{"formula": "La₂BiO₂", "sg": "No. 139", "xc": "r2SCAN, from the optical spectrum", "intraband plasma frequency [eV]": 4.14}
{"formula": "C15b Laves phase MgCu₄Sn", "xc": "r2SCAN, from the optical spectrum", "intraband plasma frequency [eV]": 4.28}
{"formula": "Nd₂ZnSi₃", "sg": "No. 44", "xc": "r2SCAN, from the optical spectrum", "intraband plasma frequency [eV]": 2.74}
{"formula": "SrMgPd", "sg": "No. 62", "xc": "r2SCAN, from the optical spectrum", "intraband plasma frequency [eV]": 3.98}
{"formula": "Sc₅GeTe₄", "sg": "No. 87", "xc": "r2SCAN+rVV10, from the optical spectrum", "intraband plasma frequency [eV]": 3.43}
{"formula": "orthorhombic RhSi", "xc": "r2SCAN, from the optical spectrum", "intraband plasma frequency [eV]": 2.52, "expt.": "RhSi (phase not stated): plasma energy 1.4 eV (single crystal, unscreened, approximate, optical reflectivity)"}
{"formula": "YCuIn", "sg": "P-62m", "xc": "r2SCAN+rVV10, from the optical spectrum", "intraband plasma frequency [eV]": 3.74}
{"formula": "PuRh2Si2", "sg": "I4/mmm", "xc": "r2SCAN, from the optical spectrum", "intraband plasma frequency [eV]": 1.84}
{"formula": "FeCoB", "sg": "No. 69", "xc": "r2SCAN, from the optical spectrum", "intraband plasma frequency [eV]": 4.56}
{"formula": "YFe₅B₂", "sg": "No. 71", "xc": "r2SCAN, from the optical spectrum", "intraband plasma frequency [eV]": 4.10}
{"formula": "ThMnAl", "sg": "Imma", "xc": "r2SCAN, from the optical spectrum", "intraband plasma frequency [eV]": 3.68}
{"formula": "Sc₂N", "sg": "No. 141", "xc": "r2SCAN, from the optical spectrum", "intraband plasma frequency [eV]": 2.34}
{"formula": "YPt₂In", "sg": "No. 194", "xc": "r2SCAN, from the optical spectrum", "intraband plasma frequency [eV]": 4.78}
{"formula": "ZrMn6GaSn5", "sg": "P-6m2", "xc": "r2SCAN, from the optical spectrum", "intraband plasma frequency [eV]": 1.75}
{"formula": "Ti3Ge", "sg": "I-4", "xc": "r2SCAN, from the optical spectrum", "intraband plasma frequency [eV]": 1.49}
{"formula": "FeCo₅", "sg": "No. 65", "xc": "r2SCAN, from the optical spectrum", "intraband plasma frequency [eV]": 7.16}